Simulation summary

the reaction CHCHCHC* → CHCHC* + CH* on Al-terminated θ-CuAl2(001) by harmonic transition-state theory on rev-vdW-DF2 (remark: this method missed its lab check on barriers) -> log10 of the forward rate constant in s⁻¹ (200 °C) 1.2, log10 of the forward rate constant in s⁻¹ (300 °C) 3.3, log10 of the forward rate constant in s⁻¹ (400 °C) 4.8, log10 of the backward rate constant in s⁻¹ (300 °C, per site at unit coverages) 0.1
Mo(NH3)F4* → Mo(NH2)(HF)F3* on the Mo/N-terminated β-Mo2N(001) surface by harmonic transition-state theory on optB88-vdW//rev-vdW-DF2 (remark: the same calculation in rev-vdW-DF2 missed its lab check on barriers) -> log10 of the forward rate constant in s⁻¹ (200 °C) 1.0, log10 of the forward rate constant in s⁻¹ (300 °C) 2.9, log10 of the forward rate constant in s⁻¹ (400 °C) 4.2, log10 of the backward rate constant in s⁻¹ (300 °C) 10.1
RuF* dissociation to Ru* and F* on Ru(0001) at a preadsorbed N coverage of 5.9 nm⁻², 1.02 nm² cell by harmonic transition-state theory on rev-vdW-DF2 (remark: this method missed its lab check on clean surfaces' barriers; the layer rearranges into a higher form than its reference, and a lower one may exist) -> log10 of the forward rate constant in s⁻¹ (200 °C) 1.2, log10 of the forward rate constant in s⁻¹ (300 °C) 3.1, log10 of the forward rate constant in s⁻¹ (400 °C) 4.5, log10 of the backward rate constant in s⁻¹ (300 °C, per site at unit coverages) 10.0
reaction Mo((CH3)3CN)2(CH3NCH2)(N(CH3)2)* → Mo((CH3)3CN)2(N(CH3)2)* + CH3NCH2* on Mo(110) by harmonic transition-state theory on RPBE//rev-vdW-DF2 (remark: the barrier may be too low, as DFT didn't follow the whole path) -> log10 of the forward rate constant in s⁻¹ (200 °C) 5.1, log10 of the forward rate constant in s⁻¹ (300 °C) 6.4, log10 of the forward rate constant in s⁻¹ (400 °C) 7.3, log10 of the backward rate constant in s⁻¹ (300 °C, per site at unit coverages) 0.0
cyclo[CH(SiH)CHCHCHCH]* → C5H5* + SiH* on the Si-terminated (011) surface of MnP-type RhSi (b < a < c) by harmonic transition-state theory on RPBE//rev-vdW-DF2 -> log10 of the forward rate constant in s⁻¹ (200 °C) 7.3, log10 of the forward rate constant in s⁻¹ (300 °C) 8.3, log10 of the forward rate constant in s⁻¹ (400 °C) 9.1, log10 of the backward rate constant in s⁻¹ (300 °C, per site at unit coverages) 8.4
the reaction CH3CH* → CH3C* + H* on Al-terminated Al3Ta(110) by harmonic transition-state theory on rev-vdW-DF2 (remark: this method missed its lab check on barriers) -> log10 of the forward rate constant in s⁻¹ (200 °C) 5.1, log10 of the forward rate constant in s⁻¹ (300 °C) 6.5, log10 of the forward rate constant in s⁻¹ (400 °C) 7.5, log10 of the backward rate constant in s⁻¹ (300 °C, per site at unit coverages) 10.6
reaction Ti(CH3)Cp2* → Ti(CH3)(Cp)* + (Cp)* on Al-terminated Al3Ti(110) by harmonic transition-state theory on optB88-vdW//rev-vdW-DF2 (remark: the same calculation in rev-vdW-DF2 missed its lab check on barriers; DFT didn't follow the whole path) -> log10 of the forward rate constant in s⁻¹ (200 °C) 1.1, log10 of the forward rate constant in s⁻¹ (300 °C) 3.4, log10 of the forward rate constant in s⁻¹ (400 °C) 5.0, log10 of the backward rate constant in s⁻¹ (300 °C, per site at unit coverages) 1.0
CHNH2* → NH2* + CH* on Si-terminated tetragonal MoSi2(112) by harmonic transition-state theory on rev-vdW-DF2 (remark: this method missed its lab check on barriers; the surface itself rearranges) -> log10 of the forward rate constant in s⁻¹ (200 °C) 6.0, log10 of the forward rate constant in s⁻¹ (300 °C) 7.2, log10 of the forward rate constant in s⁻¹ (400 °C) 8.0, log10 of the backward rate constant in s⁻¹ (300 °C, per site at unit coverages) -6.2